Simulation summary

AlCl₃ on the bare aluminum (111) surface, coverage 0.91 per nm², intact by r²SCAN+rVV10 => shortest Al–Al adsorbate–surface bond 2.59 angstrom, shortest adsorbate–surface Cl–Al distance 2.53 angstrom, largest change in aluminum-chlorine bond length on adsorption 0.172 angstrom
amorphous 1:1:2 indium-gallium-zinc oxide, O atom (bonded to 2 In and 1 Ga; to 2 In, 1 Ga and 1 Zn without the defect; 3.43 Å from the defect) at an O vacancy (charge +2; the missing O was bonded to 2 In and 2 Zn; nearest metals Zn at 2.1 Å, In at 2.1 Å, In at 2.5 Å, Zn at 2.7 Å and Zn at 3.3 Å) by r2SCAN (remark: such values missed their lab check; a learned potential made the glass) => ¹⁷O QCC (C_Q) 2.52 MHz, asymmetry parameter of the nuclear quadrupole interaction 0.73
corundum (Al<sub>2</sub>O<sub>3</sub>), vacancy-C pair (V<sub>O</sub>–C<sub>Al</sub>), charge +3, C1 symmetry, local vibrational mode: the highest of 3 by RPBE at r²SCAN's lattice (remark: its lab check passed, but had no case like this) => harmonic vibrational frequency 1462 cm^-1
amorphous Si<sub>3</sub>N<sub>4</sub>, surface groups: 4.3 NH<sub>2</sub>/nm² + 4.3 NH/nm², reaction N-H* + HfCp(NMe2)3 → N-Hf(C5H5)(NMe2)2* + HNMe2 (HfCp(NMe2)3 = (cyclopentadienyl)tris(dimethylamido)hafnium) at a full inhibitor layer of butylamine (bound by BuNH2 → C4H11N*; 1.7 per nm²), less one molecule per cell,, in-plane cell area 1.16 nm² by optB88-vdW//r²SCAN+rVV10 (remark: not checked against measurements; its edge-sharing tetrahedra may be unusually reactive; one patch of a glass that a learned potential made; the slab has a lower form) => E<sub>TS</sub> relative to the separated reactants -0.38 eV, E<sub>TS</sub> − E<sub>IS</sub>, with the adsorbed state as initial state (IS) 1.08 eV, ΔE<sub>TS</sub> = E<sub>TS</sub>(with inhibitor) − E<sub>TS</sub>(without inhibitor), best site on each surface 0.23 eV, E(separated products) − E(separated reactants) -0.99 eV
the gas-phase reaction CH3C(O)OH + cyclo[OSiH2OSiH2OSiH2] → CH3C(O)OSiH2OSiH2OSiH2OH, second reactant: a molecular model of a siloxane ring of three Si; surface modeled: silica by ωB97X-D3(BJ) => Hirshfeld charge of the reaction-site Si atom in the product 0.49 e
RuO<sub>3</sub>(OH)* dissociation to RuO<sub>4</sub>* + H* at the (0001) surface of ruthenium by rev-vdW-DF2 => O-H separation at the saddle point for the dissociating bond 1.47 angstrom, imaginary frequency of the transition state (magnitude, rigid slab) 1187 cm^-1, net QTAIM charge on the adsorbate in the transition state -2.24 e, E<sub>ZPE</sub>(TS) − E<sub>ZPE</sub>(IS) -0.19 eV
a-InGaO (In:Ga = 1:5), Ga atom (bonded to 5 O; 2.67 Å from the defect) at an O vacancy holding two H (charge 0; as two H on metals; the missing O was bonded to 1 In and 3 Ga; nearest metals Ga at 2.1 Å, Ga at 2.1 Å, In at 2.3 Å, Ga at 2.8 Å and In at 3.5 Å) by r2SCAN (remark: such values missed their lab check; a learned potential made the glass) => ⁷¹Ga quadrupolar coupling constant C_Q -21.9 MHz, asymmetry parameter of the nuclear quadrupole interaction 0.33
amorphous In-Ga-Zn oxide (In:Ga:Zn = 1:3:2), O atom (bonded to 1 In, 1 Ga and 2 Zn at 1.86 to 2.25 Å), defect-free, quenched sample 1 by r2SCAN (remark: such values missed their lab check; a learned potential made the glass) => ¹⁷O QCC (C_Q) 2.67 MHz, asymmetry parameter of the nuclear quadrupole interaction 0.65
amorphous phase of InGaZnO<sub>4</sub> (270 K/ps quench), In atom (bonded to 5 O; to 6 O without the defect; 2.09 Å from the defect) at an O vacancy holding one H (charge +1; as H on metal; the missing O was bonded to 2 In and 1 Ga; nearest metals Ga at 1.9 Å, In at 2.1 Å, In at 2.5 Å, Ga at 3.5 Å and In at 3.5 Å) by LAK on r²SCAN geometries (remark: such values missed their lab check, which had only other elements; a learned potential made the glass) => indium-115 quadrupolar coupling C_Q 320 MHz
amorphous 2:1:1 indium-gallium-zinc oxide, In atom (bonded to 6 O; 2.53 Å from the defect) at interstitial H (charge -1; as a hydroxyl; nearest metals In at 2.5 Å, Zn at 2.5 Å, In at 2.6 Å, In at 2.6 Å and Zn at 2.7 Å) by LAK on r²SCAN geometries (remark: such values missed their lab check, which had only other elements; a learned potential made the glass; metals trap two of the electrons, and in HSE06 such forms are almost never as stable as charge +1) => indium-115 quadrupolar coupling C_Q 252 MHz
[HfF<sub>2</sub>(OH)<sub>3</sub>(H<sub>2</sub>O)]- (solvent: water), S = 0 state in an octahedral environment by B3LYP-D4/C-PCM with no outer waters => min. bond length (Hf-F) 2.031 angstrom, length of the longest hafnium–fluorine bond 2.039 angstrom, shortest distance from Hf to a coordinated hydroxide oxygen 2.029 angstrom, maximum Hf–OH bond distance 2.066 angstrom, hafnium–water bond length 2.399 angstrom
HfZrO<sub>4</sub> (hafnium zirconium oxide) (Cmmm), N interstitial (N<sub>i</sub>) by HSE06 (remark: a lower state may be missing; the host's gap may be too narrow; this method missed its lab check) => (+2/+3) CTL above the VBM 1.43 eV, (+2/+3) CTL below the CBM 3.88 eV, (−3/−1) CTL above the VBM 3.47 eV, (−3/−1) CTL below the CBM 1.85 eV
silicon (100) surface in the 2×1 reconstruction with one fluorine atom at each end of every dimer, etch step (*O)(*Si)(*SiF)SiF + HF(g) → (*Si)(*SiF)SiF2···*OH (HF adding across the Si-O back bond; O inserted in one of its back bonds), A<sub>cell</sub> = 1.18 nm² by r²SCAN+rVV10 => change in the slab's outward dipole per simulation cell on going from the unreacted surface to the saddle point -0.04 e Å, TS Hirshfeld charge (reacting Si atom) 0.33 e, TS Hirshfeld charge (reacting O atom) -0.21 e, TS Hirshfeld charge (reacting F atom) -0.17 e, TS Hirshfeld charge (reacting H atom) 0.12 e, change in surface-normal dipole per cell with products adsorbed vs. the pre-reaction surface (outward positive) 0.03 e Å
lanthanum–bismuth neutral-atom pair in isolation, lowest-lying state found, measured from the free-atom dissociation limit by scalar-relativistic Hartree-Fock (remark: not checked against measurements) => pair interaction energy at an interatomic distance of 0.4 Å 9743.0 eV, pair interaction energy at an interatomic distance of 0.45 Å 6877.6 eV, pair interaction energy at an interatomic distance of 0.5 Å 5008.5 eV, pair interaction energy at an interatomic distance of 0.6 Å 2766.3 eV, pair interaction energy at an interatomic distance of 0.7 Å 1617.4 eV, pair interaction energy at an interatomic distance of 0.8 Å 998.4 eV
dried a-SiO<sub>2</sub> with strained, exposed Si sites and 1.4 free OH/nm², reaction Hf(NEtMe)4 → Hf(NEtMe)3* + NEtMe* (with further changes of bonds, opening one of the surface's Si-O bonds; Hf(NEtMe)4 = tetrakis(ethylmethylamido)hafnium), A = 1.45 nm², P = 10 Pa by transition-state theory on r²SCAN+rVV10 (remark: this method missed its lab check on sticking probabilities; a higher saddle may lie on the way; an upper limit; no saddle was found; one patch of a glass that a learned potential made; the slab has a lower form) => log10 of the reaction probability per surface collision at 250 °C 0.0
iron–ruthenium neutral-atom pair in isolation, most stable electronic state found, plus sign indicates excess positive charge on the Ru side by scalar-relativistic r²SCAN => dipole moment at a separation of 2 Å 0.10 D
an interstitial O2 molecule in amorphous In-Ga-Zn oxide (In:Ga:Zn = 4:2:3), mean over sites beside voids, Fermi level at the conduction band minimum, against O2 gas by r2SCAN (remark: a learned potential made the glass; not checked against measurements, and a related check on crystals missed; without dispersion) => E<sub>f</sub> (q = -1) 0.34 eV, E<sub>f</sub> (q = -2) 0.20 eV, E<sub>f</sub> (q = 0) 0.85 eV
8-formula-unit anatase TiO<sub>2</sub> cell containing 1 substitutional La_Ti and 1 interstitial H_i, lowest-energy configuration found, zero stress, space group P1, axes of the ideal anatase cell with a ≤ b by PBEsol (remark: the same calculation in PBEsol on the r2SCAN+rVV10 structure missed its lab check) => ε<sub>∞</sub> along a 6.26, clamped-ion permittivity along the b axis 5.88, ε<sub>∞</sub> along c 5.73
SiHCl<sub>2</sub>* dissociation to SiCl<sub>2</sub>* + H* on the CoSi<sub>2</sub>(110) surface exposing both Co and Si by rev-vdW-DF2 => Si-H separation at the saddle point for the dissociating bond 2.21 angstrom, imaginary frequency of the transition state (magnitude, rigid slab) 444 cm^-1, net QTAIM charge on the adsorbate in the transition state -0.11 e, E<sub>ZPE</sub>(TS) − E<sub>ZPE</sub>(IS) -0.06 eV
a-InGaO (In:Ga = 2:1), O atom (bonded to 2 In and 1 Ga at 1.83 to 2.15 Å), defect-free, melt-quenched sample 1 by LAK on r²SCAN geometries (remark: such values missed their lab check; a learned potential made the glass) => ¹⁷O QCC (C_Q) 4.87 MHz
Cu (111), bare, reaction SiMe3(NHSiMe3) → hmds* + H* (by N-H scission; SiMe3(NHSiMe3) = hexamethyldisilazane), A = 0.88 nm², P = 10 Pa by transition-state theory on r²SCAN+rVV10 (remark: this method missed its lab check on sticking probabilities; assumes that the H is carried off; crowded by its periodic images; with estimated vibrations) => log10 of the net rate per site in s⁻¹ at 150 °C, for this reaction in the absence of competing ones -10.1, log10 of the net rate per site in s⁻¹ at 250 °C, for this reaction in the absence of competing ones -8.3, log10 of the net rate per site in s⁻¹ at 350 °C, for this reaction in the absence of competing ones -7.1, log10 of the net rate per site in s⁻¹ at 450 °C, for this reaction in the absence of competing ones -6.1
GaN (gallium nitride), Si-Fe pair (Si<sub>Ga</sub>–Fe<sub>Ga</sub>), charge +1, C1 symmetry, local vibrational mode: the 3rd highest of 7 by RPBE at r²SCAN's lattice (remark: may lie within the host's longitudinal optical band) => harmonic vibrational frequency 766 cm^-1
ZrO<sub>2</sub>:Mg (Pca2₁, 3.12% cation-site substitution, 1.56% of O sites vacant for charge balance), (111) thin film, in-plane biaxial strain +1%, one Zr<sub>31</sub>MgO<sub>63</sub> quasirandom supercell, homogeneous ferroelectric switching along the polar/spacer layer-exchange path by r²SCAN+rVV10 => transition-state cell volume normalised by the number of cation sites 34.23 Å3, theoretical band gap (at the transition state) 4.26 eV
amorphous-phase Al<sub>2</sub>SiO<sub>5</sub>, reaction Si-O + NH3 → Si-NH2 + H-O of one molecule with one Si-O bond, for cleavage of one typical Si–O bond of length 1.66 Å, Si center bound to 4 O, departing O bound to 1 Si and 2 Al, angles at O of 106° and 116° to the bond by PBE0-D3(BJ) on r²SCAN+rVV10 geometries (remark: barely checked against measurements; a learned potential made the glass; other bonds change too; probably about 0.2 eV too low, to judge by coupled cluster on molecules; the search is unsure in glasses with a metal; includes the molecule's move from another atom, where it may react more easily; the attacked bond doesn't fully break) => E<sub>a</sub> (from the molecule's lowest state next to the bond) 2.66 eV
single Ge-for-B substitution adjacent to adsorbed atomic hydrogen in a monolayer of hexagonal BN in vacuum by r²SCAN+rVV10 (remark: such values missed their lab check) => (0/+1) CTL above the VBM -0.95 eV, CTL (+1/0) w.r.t. vacuum -6.99 eV, (−1/0) CTL above the VBM 5.13 eV, CTL (0/-1) w.r.t. vacuum -0.91 eV
ZnO (zinc oxide), Ce substitutional on Zn (Ce<sub>Zn</sub>) by HSE06 (remark: not checked against measurements) => zero-phonon transition energy for hole capture by the q = +1 defect 1.38 eV, relaxation energy for hole capture in charge state +1 0.98 eV, ⟨ħω⟩ (h⁺ capture, initial q = +1) 66 meV, Huang–Rhys factor (lower bound) for hole capture in the +1 charge state 15.0, classical NMP hole-capture barrier (initial charge state +1) 0.04 eV
gaseous Fe(allyl)2⁻, quartet, anion of: bis(allyl)iron by ωB97X-D3(BJ) (remark: a ground state's spin is unsure) => vibrational zero-point energy 3.691 eV
the aqueous conversion of [Al(HO2)3(H2O)3] (octahedral, singlet, ligand bound by 3 O, protonated at O ×3) to [Al(HO2)2(H2O2)(OH)(H2O)2] (octahedral, singlet, ligand bound by 2 O and 1 OH, protonated at O ×3 and coordinated O), balanced by liquid water; ligand, in any protonation state: peroxide by r²SCAN-D4/SMD//B3LYP-D4 with no outer waters (remark: not checked against measurements) => standard-state Gibbs free energy change (25 °C) 0.0 kJ mol⁻¹
SiH<sub>4</sub> adsorbed on (100)-oriented, Co/Si-terminated CoSi after predeposition of 20.5 Co atoms per nm², slab cell with a surface area of 1.17 nm² by rev-vdW-DF2 (remark: it may split as it lands) => shortest Si-Co distance (adsorbate Si, surface Co) 2.29 angstrom, shortest H-Co distance (adsorbate H, surface Co) 1.54 angstrom, longest Si-H bond length in the adsorbate 1.78 angstrom
amorphous HfO<sub>2</sub> surface with an OH density of 6.7 nm⁻², reaction O-H* + Hf(MeCp)2Me2 → O-Hf(MeCp)Me2* + MeCpH (Hf(MeCp)2Me2 = dimethylbis(methylcyclopentadienyl)hafnium) at a full inhibitor layer of butanethiol (bound by BuSH + OH* → C4H9S* + H2O; 3.3 per nm²), less one molecule per cell,, A = 1.19 nm², P = 10 Pa by transition-state theory on HSE06-D3(BJ)//r²SCAN+rVV10 (remark: not checked against measurements; an unconfirmed saddle; one patch of a glass that a learned potential made; the separated products may be too high; with estimated vibrations) => log10 of the net rate per site in s⁻¹ at 150 °C, for this reaction in the absence of competing ones -7.1, log10 of the net rate per site in s⁻¹ at 250 °C, for this reaction in the absence of competing ones -6.2, log10 of the net rate per site in s⁻¹ at 350 °C, for this reaction in the absence of competing ones -5.6
an extra Cu atom in amorphous Nb2O5, mean over cells' lowest sites by r²SCAN+rVV10 on r²SCAN geometries (remark: not checked against measurements; a learned potential made the glass) => (+1/+2) CTL above the VBM 2.02 eV
Si3Ge (P-4m2) with Al on 2.08% of the Si sites (7.5×10²⁰ cm⁻³), ordered alloy, periodic array of neutral dopants, site beside 2 Si and 2 Ge, at the undoped r2SCAN lattice, site symmetry mm2, no spin-orbit coupling by HSE06 on r²SCAN geometries (remark: this method missed its lab check; another form is close in energy, and other methods may prefer it) => optical effective mass along c of the undoped host in the rigid-band approximation at the same hole concentration 0.347 m_e, optical (conductivity) effective mass of holes normal to the c axis (undoped host, RBA, same carrier density) 0.349 m_e